Calculated properties

monoclinic hafnium(IV) oxide (P21/c), W atom occupying a Hf lattice site (W(Hf)), charge -1, spin 3/2, about C1 symmetry, nucleus: Hf with 7 O at 2.04 to 2.24 Å, 3.15 Å from the atom with the most spin by HSE06 (remark: hardly checked against measurements for such a metal; the isotropic part lacks core polarization) => ¹⁷⁷Hf principal hyperfine coupling constant (smallest in magnitude) 7.11 MHz, ¹⁷⁷Hf HFC principal value A_ii (second largest in magnitude) 7.34 MHz, principal component of A(¹⁷⁷Hf) with the largest absolute value 7.72 MHz
hafnium zirconate (HfZrO4) (Pc), N interstitial (N(i)), polar orthorhombic phase, Hf and Zr in alternate (001) planes, charge 0, spin 1/2, about C1 symmetry, nucleus: Hf with 6 O at 2.06 to 2.24 Å and 1 N at 2.11 Å, 2.11 Å from the atom with the most spin by HSE06 (remark: the isotropic part lacks core polarization) => ¹⁷⁷Hf principal hyperfine coupling constant (smallest in magnitude) -0.30 MHz, ¹⁷⁷Hf HFC principal value A_ii (second largest in magnitude) 1.05 MHz, principal component of A(¹⁷⁷Hf) with the largest absolute value 6.66 MHz